Computed values

Mg₃Fe₃(AsO₄)₄ (space group P2₁/c) by r2SCAN+U -> shear modulus of elasticity 35 GPa, Young's modulus of elasticity 89 GPa